DFT results

PET-OMat-S (machine-learned potential) gives Pd2AlGa (P4/mmm) a B_0 of 139 GPa.

HSE06 predicts that tetragonal Sr2AlBiO6 (I4/m, No. 87) has a unit-cell parameter a of 5.566 Å, a cell parameter along the c axis of 8.040 Å, a mass per unit volume of 6.764 g cm⁻³ and a mean nearest-neighbor separation of 2.075 Å.

HSE12s gives rhombohedral CrMo3Ru2 (R-3m, No. 166) a speed of sound (longitudinal, polycrystalline) of 6.517 km/s, a polycrystalline transverse sound velocity of 3.414 km/s and a Debye temperature from elastic constants of 468.9 K.

PET-OMat-S+D3(BJ) (machine-learned potential) predicts that trigonal Sb4Se4Br3Cl (P3m1, No. 156) has a B_0 of 21 GPa.

r2SCAN gives Ca2Sb (P4/nmm) (on the lattice of Y2Sb) a DOS within ~0.2 eV of E_F of 1.001 states/eV per atom, a direction-averaged Drude plasma frequency of 1.703 eV, a ħω_p,ab of 1.839 eV, an unscreened plasma frequency along c of 1.392 eV, a ⟨ρλ⟩ (orientational average) of 24.80 10⁻¹⁶ Ω m² and an in-plane ρ_0 × λ (⊥ c) of 21.34 10⁻¹⁶ Ω m².

HSE06 predicts that RbKAuAs (P21/m) (remark: doubtful) has a reciprocal of the direction-averaged inverse hole effective mass of 1.697 m0.

r2SCAN predicts that cubic barium zirconate has a low-frequency dielectric constant of 53.8. When it is measured, the static permittivity is 43 (perovskite, 298 K).

r2SCAN predicts that Ca2HfZrSbP3 (Pm) (at 1 GPa) (remark: without LO-TO splitting) has a highest Γ-point phonon frequency of 320 1/cm.

LDA gives monoclinic Sr2Bi2O2Se3 (C2/m, No. 12) (remark: doubtful: it includes the strain energy of another functional's geometry) a formation energy per atom of -1.63 eV atom⁻¹.

HSE06 gives cubic CaMgAgY (F-43m, No. 216) (uniaxial [110] strain of +3.6%) a computed energy gap of 0.00 eV.

SCAN gives AuGeP (R3m) (remark: doubtful: it includes the strain energy of another functional's geometry) a formation energy per atom of -0.15 eV atom⁻¹.

MACE-MPA-0 (machine-learned potential) predicts that rhombohedral Ti2TaVC4 (R-3m, No. 166) (remark: without LO-TO splitting) has a highest Γ-point phonon frequency of 720 1/cm.